Computed values

formula  symmetry  functional  remark  net magnetic moment [μB/atom]
Ga$_{4}$Ru$_{3}$Mn$_{2}$  P$\bar{3}$m1, no. 164  DFT-r2SCAN  -  0.00
Mo$_{2}$Sm$_{2}$C$_{3}$  C2/m, no. 12  r2SCAN+rVV10  4f moments left out  0.00
RhCoV$_{6}$  Pm$\bar{3}$, no. 200  DFT-r2SCAN  the magnetic order is undecided  0.00
VZnB$_{4}$C$_{16}$N$_{16}$  P$\bar{3}$m1, no. 164  r2SCAN+rVV10  -  0.00
beta-V$_{4}$As$_{3}$  -  DFT-r2SCAN  -  0.00
Al$_{8}$C$_{5}$N  R$\bar{3}$m, no. 166  DFT-r2SCAN  -  0.00
Nb$_{3}$As  P4$_{2}$/n, no. 86  r2SCAN+rVV10  -  0.00
NiCd$_{7}$Hg$_{8}$O$_{16}$  C2/m, no. 12  DFT-HSE06  -  0.06